| Compound | Case | Functional | Remark | Result |
|---|---|---|---|---|
| hydroxylated α-cristobalite SiO2(101) (4.9 OH/nm², single silanols) | etch step (*O)Si(CH3)3 + HF(g) + NH3(g) → *OH + NH3(g) + SiF(CH3)3(g) (HF breaking the last Si-O back bond, with NH3 as the proton's relay), A_cell = 1.63 nm² | RPBE//r2SCAN+rVV10 | not checked against measurements; other bonds change too | ΔE_rxn with reactants and products at infinite separation -0.53 eV; energy of the adsorbed products relative to the separated reactants -0.65 eV; combined desorption energy of the two volatile products 0.12 eV |
| an O vacancy with 2 N in place of 2 O beside it near the interface of amorphous Al2O3 on amorphous InGaZnO4 | 0.4 Å into the amorphous Al2O3 from interface 2 | DFT-HSE06 | one site in one model | total spin magnetic moment (q = +4) 0.00 μ_B |